Simulation summary

## thermal ALD of TiAl on Al-terminated γ-TiAl(110) from TiF4, then Al(CH3)3, doses: 10 Pa for 2 s then 100 Pa for 10 s, with 5 s purges
a mean-field microkinetic model on RPBE//rev-vdW-DF2 (worse than guessing on published processes) results
remark: this model missed its lab check; saturation is unsure, as dense layers rebuild the surface; no growth of TiAl, with solid TiC favoured; that may be false, as this functional puts deposition too far uphill; not yet steady
net per-cycle Al growth at 100 °C: 0.00 atoms/nm²
net per-cycle Ti growth at 100 °C: 0.027 atoms/nm²
net per-cycle Al growth at 200 °C: -0.059 atoms/nm²
net per-cycle Ti growth at 200 °C: -0.059 atoms/nm²

## thermal ALD, film: RuAl, starting surface: RuAl(100), Al-terminated, pulse sequence: Ru(CO)5, AlH(CH3)2, doses: 10 Pa for 2 s then 100 Pa for 10 s, with 5 s purges
a mean-field microkinetic model on r2SCAN+rVV10//rev-vdW-DF2 (worse than guessing on published processes) results
remark: this model missed its lab check; growth from the precursor alone may be false; the model has no sink for the precursor's carbon, so any that stays limits growth; some by-products' volatility is assumed; the cycles deposit an excess of the co-reactant's metal, with solid Al2O3 favoured; the co-reactant alone keeps depositing its own metal
net per-cycle Al growth at 300 °C: 1.6 atoms/nm²
net per-cycle Ru growth at 300 °C: 0.00 atoms/nm²
net per-cycle Al growth at 400 °C: 140 atoms/nm²
net per-cycle Ru growth at 400 °C: 0.00 atoms/nm²

## thermal ALD of CoAl on Al/Co-terminated CoAl(110) from Co(CO)3(NO), then Al(C2H5)3, doses: 10 Pa for 2 s then 100 Pa for 10 s, with 5 s purges
a mean-field microkinetic model on optB88-vdW//rev-vdW-DF2 (worse than guessing on published processes) results
remark: this model missed its lab check; growth from the precursor alone may be false; the model has no sink for the precursor's carbon, so any that stays limits growth; saturation is unsure, as dense layers rebuild the surface; no growth of CoAl, with solid AlN favoured; that may be false, as this functional puts deposition too far uphill
net per-cycle Al growth at 100 °C: 0.00 atoms/nm²
net per-cycle Co growth at 100 °C: 0.00 atoms/nm²
net per-cycle Al growth at 200 °C: 0.00 atoms/nm²
net per-cycle Co growth at 200 °C: 0.00 atoms/nm²

## thermal ALD of RhAl on Al/Rh-terminated RhAl(110) from RhCp(CO)2, then Al(N(CH3)2)3, then H2, doses: 10 Pa for 2 s then 100 Pa for 10 s then 100 Pa for 10 s, with 5 s purges
a mean-field microkinetic model on optB88-vdW//rev-vdW-DF2 (worse than guessing on published processes) results
remark: this model missed its lab check; the model has no sink for the precursor's carbon, so any that stays limits growth; no growth of RhAl, with solid C favoured; that may be false, as this functional puts deposition too far uphill
net per-cycle Al growth at 100 °C: 0.00 atoms/nm²
net per-cycle Rh growth at 100 °C: 0.00 atoms/nm²

## thermal ALD of Al3Sc on Al/Sc-terminated Al3Sc(111) from Sc(Me-amd)3, then Al(C2H5)3, doses: 10 Pa for 2 s then 100 Pa for 10 s, with 5 s purges, Me-amd: N,N'-dimethylacetamidinate
a mean-field microkinetic model on optB88-vdW//rev-vdW-DF2 (worse than guessing on published processes) results
remark: this model missed its lab check; the precursor already loosens a ligand as it lands; the model has no sink for the precursor's carbon, so any that stays limits growth; no growth of Al3Sc, with solid C favoured; that may be false, as this functional puts deposition too far uphill
net per-cycle Al growth at 200 °C: 0.00 atoms/nm²
net per-cycle Sc growth at 200 °C: 0.00 atoms/nm²

## thermal ALD of NiAl on Al/Ni-terminated NiAl(110) from Ni(CH2CHCH2)Cp, then Al(CH3)3, doses: 10 Pa for 2 s then 100 Pa for 10 s, with 5 s purges
a mean-field microkinetic model on RPBE//rev-vdW-DF2 (worse than guessing on published processes) results
remark: this model missed its lab check; the model has no sink for the precursor's carbon, so any that stays limits growth; no growth of NiAl, with solid C favoured; that may be false, as this functional puts deposition too far uphill
net per-cycle Al growth at 200 °C: 0.00 atoms/nm²
net per-cycle Ni growth at 200 °C: 0.00 atoms/nm²

## thermal ALD of Al3Ti on Al-terminated Al3Ti(110) from Ti(N(CH3)2)3Cp, then AlCl3, then H2, doses: 10 Pa for 2 s then 100 Pa for 10 s then 100 Pa for 10 s, with 5 s purges
a mean-field microkinetic model on rev-vdW-DF2 (worse than guessing on published processes) results
remark: this model missed its lab check; the model has no sink for the precursor's carbon, so any that stays limits growth; saturation is unsure, as dense layers rebuild the surface; etching, with solid TiC favoured; that may be false, as this functional puts deposition too far uphill; the amount may depend on the film's assumed reach
net per-cycle Al growth at 400 °C: -11 atoms/nm²
net per-cycle Ti growth at 400 °C: -3.8 atoms/nm²

## thermal ALD of IrAl on the Al/Ir termination of IrAl(110) with Ir(acac)3 in the first half-cycle and Al(C2H5)3 in the second, doses: 10 Pa for 2 s then 100 Pa for 10 s, with 5 s purges, acac: acetylacetonate
a mean-field microkinetic model on RPBE//rev-vdW-DF2 (worse than guessing on published processes) results
remark: this model missed its lab check; the model has no sink for the precursor's carbon, so any that stays limits growth; no growth of IrAl, with solid C favoured; that may be false, as this functional puts deposition too far uphill
net per-cycle Al growth at 100 °C: 0.00 atoms/nm²
net per-cycle Ir growth at 100 °C: 0.00 atoms/nm²
net per-cycle Al growth at 200 °C: 0.00 atoms/nm²
net per-cycle Ir growth at 200 °C: 0.00 atoms/nm²
net per-cycle Al growth at 300 °C: 0.00 atoms/nm²
net per-cycle Ir growth at 300 °C: 0.00 atoms/nm²

## thermal ALD cycle Ta(CH3O)5 → purge → Al(CH3)2Cl → purge → H2 → purge for Al3Ta on the Al-terminated (110) surface of Al3Ta, doses: 10 Pa for 2 s then 100 Pa for 10 s then 100 Pa for 10 s, with 5 s purges
a mean-field microkinetic model on optB88-vdW//rev-vdW-DF2 (worse than guessing on published processes) results
remark: this model missed its lab check; the model has no sink for the precursor's carbon, so any that stays limits growth; saturation is unsure, as dense layers rebuild the surface; no growth of Al3Ta, with solid Al2O3 favoured; that may be false, as this functional puts deposition too far uphill; a gap in growth may be false, as a full layer can jam in the model
net per-cycle Al growth at 400 °C: 0.00 atoms/nm²
net per-cycle Ta growth at 400 °C: 0.00 atoms/nm²

## thermal ALD of CuAl2 on Al-terminated θ-CuAl2(001) from Cu(hfac)2, then Al(CH3CH(CH2)CH3)3, doses: 10 Pa for 2 s then 100 Pa for 10 s, with 5 s purges, hfac: hexafluoroacetylacetonate
a mean-field microkinetic model on rev-vdW-DF2 (worse than guessing on published processes) results
remark: this model missed its lab check; the precursor already loosens a ligand as it lands; the model has no sink for the precursor's carbon, so any that stays limits growth; saturation is unsure, as dense layers rebuild the surface; no growth of CuAl2, with solid Al2O3 favoured; that may be false, as this functional puts deposition too far uphill; the co-reactant alone keeps depositing its own metal
net per-cycle Al growth at 100 °C: 0.00 atoms/nm²
net per-cycle Cu growth at 100 °C: 0.00 atoms/nm²
net per-cycle Al growth at 200 °C: 0.00 atoms/nm²
net per-cycle Cu growth at 200 °C: 0.00 atoms/nm²